Computed values

At the r2SCAN level, tetragonal ZrNiPt2 in P4/mmm, no. 123 (remark: metallic, and in good metals electrons carry most of the heat) shows a K/μ of 2.19, a longitudinal wave speed c_L of 4.93 km s⁻¹, a shear-wave speed c_s of 2.63 km s⁻¹, a mean sound speed of 2.94 km s⁻¹, a Θ_D of 353 K and a minimum phonon thermal conductivity of 0.92 W/(m K).

At the r²SCAN+rVV10 level, C16H24CoKO10 in R3 shows a K/μ of 3.21, a longitudinal wave speed c_L of 3.28 km s⁻¹, a shear-wave speed c_s of 1.54 km s⁻¹, a mean sound speed of 1.73 km s⁻¹, a Θ_D of 240 K and a minimum phonon thermal conductivity of 0.76 W/(m K).

At the r²SCAN+rVV10 level, tetragonal Sr4GaSb4 in P42/nmc, no. 137 (remark: metallic, and in good metals electrons carry most of the heat) shows a K/μ of 2.21, a longitudinal wave speed c_L of 3.54 km s⁻¹, a shear-wave speed c_s of 1.88 km s⁻¹, a mean sound speed of 2.10 km s⁻¹, a Θ_D of 192 K and a minimum phonon thermal conductivity of 0.38 W/(m K).

At the r2SCAN level, CaLaRh2Al4 in Amm2 (remark: metallic, and in good metals electrons carry most of the heat) shows a K/μ of 1.80, a longitudinal wave speed c_L of 4.99 km s⁻¹, a shear-wave speed c_s of 2.82 km s⁻¹, a mean sound speed of 3.13 km s⁻¹, a Θ_D of 343 K and a minimum phonon thermal conductivity of 0.80 W/(m K).

According to r2SCAN, tetragonal Sc9HfZr2 in P4/mmm, no. 123 (remark: metallic, and in good metals electrons carry most of the heat) has a K/μ of 2.19, a longitudinal wave speed c_L of 4.78 km s⁻¹, a shear-wave speed c_s of 2.55 km s⁻¹, a mean sound speed of 2.84 km s⁻¹, a Θ_D of 293 K and a minimum phonon thermal conductivity of 0.66 W/(m K).

At the r2SCAN level, tetragonal Cu2PdAsSe4 in I-4, no. 82 (remark: metallic, and in good metals electrons carry most of the heat) shows a K/μ of 5.16, a longitudinal wave speed c_L of 3.84 km s⁻¹, a shear-wave speed c_s of 1.51 km s⁻¹, a mean sound speed of 1.71 km s⁻¹, a Θ_D of 181 K and a minimum phonon thermal conductivity of 0.48 W/(m K).

At the r2SCAN level, Sr2Rh3Sb in P63/mmc (remark: metallic, and in good metals electrons carry most of the heat) shows a K/μ of 2.60, a longitudinal wave speed c_L of 4.36 km s⁻¹, a shear-wave speed c_s of 2.20 km s⁻¹, a mean sound speed of 2.47 km s⁻¹, a Θ_D of 268 K and a minimum phonon thermal conductivity of 0.65 W/(m K).

According to r2SCAN, orthorhombic BaSrSi4 in Pnma, no. 62 has a K/μ of 1.90, a longitudinal wave speed c_L of 4.02 km s⁻¹, a shear-wave speed c_s of 2.24 km s⁻¹, a mean sound speed of 2.49 km s⁻¹, a Θ_D of 243 K and a minimum phonon thermal conductivity of 0.51 W/(m K).